Calculated properties

monoclinic NbPdP8 (space group No. 5) | DFT (r2SCAN) | formation enthalpy: -0.2 eV per atom
KNaZnGe (space group Pmmn) | r2SCAN+rVV10 | formation enthalpy: -0.2 eV per atom
tetragonal Hg5In2Te8 (space group No. 119) | r2SCAN+rVV10 | formation enthalpy: -0.3 eV per atom
orthorhombic LiAsN2 (space group No. 33) | DFT (r2SCAN) | formation enthalpy: -0.3 eV per atom